Computed values

Task: estimate the r2SCAN+rVV10 result for a Cl atom (bonded to Hf of the surface) of reacted SiCl4 (split into Cl3Si (on O) and Cl (on Hf)) on amorphous HfO2 with 6.7 OH groups/nm² (coverage 0.84 per nm²) (remark: one small patch, and a learned potential made the glass; other products may be lower).
Answer: bond length Cl-Hf (to the surface) 2.59 Å and height above the adsorbate-free surface's top heavy atom -1.1 Å

Q: What does r2SCAN+rVV10 give for a Cl atom (in Cl2HHfS; bonded to Hf; one of 2 alike) of the adsorbed product of the step O-HfCl3* + H2S → O-HfCl2(SH)* + HCl (earlier: HfCl4 binds at O-H and loses Cl as HCl) on (101) surface of α-cristobalite SiO2 with a single-silanol density of 4.9 nm⁻² (coverage 0.61 per nm²) (remark: the product may have lower forms)?
A: The bond length Cl-Hf is 2.32 Å and the height above the adsorbate-free surface's top heavy atom is 2.8 Å.